Computed values

OH-terminated α-cristobalite SiO2(101) with 4.9 single Si-OH groups per nm², gain peak (mostly the bend of OH bonded to Si) in the infrared difference spectrum (after less before, reacting groups only, field normal to the surface, 20 cm-1 line width) of the step O-SiMe3* + SiH2(NEt2)2 → O-SiH2(NEt2)* + SiMe3(NEt2) (earlier: SiMe3(NMe2) binds at O-H and loses NMe2 as HNMe2), 1.6 nm² cell / r2SCAN+rVV10 (remark: not checked against measurements; the product may have lower forms) / IR intensity gain per cell, expressed as a single line of equal peak height: 48 km/mol